Simulation summary

r²SCAN run on BaZnGaF₇ [P2₁/c] finished: effective electron mass at 17° to the [101] direction = 0.52 m₀, electron effective mass along [010] = 0.53 m₀, effective electron mass at 12° to the [10−1] direction = 0.55 m₀
r2SCAN+rVV10 run on La6Ge3I5 [C2/m] finished: ρ × λ (worst axis) = 415 ×10⁻¹⁶ Ω m²
r²SCAN run on Zr₄BiSbAs₂ [P-6m2] finished: Zr 4d partial density of states at the Fermi level per eV per Zr atom = 0.50, Bi 6s partial density of states at the Fermi level per eV per Bi atom = 0.006, Bi 6p partial density of states at the Fermi level per eV per Bi atom = 0.043, Sb 5s partial density of states at the Fermi level per eV per Sb atom = 0.004, Sb 5p partial density of states at the Fermi level per eV per Sb atom = 0.037, As 4s partial density of states at the Fermi level per eV per As atom = 0.001
r2SCAN+U run on Cs₃Ca₂PuCl₉ [P-3m1] finished: theoretical minimum direct band gap = 1.02 eV, theoretical band gap with SOC = 0.60 eV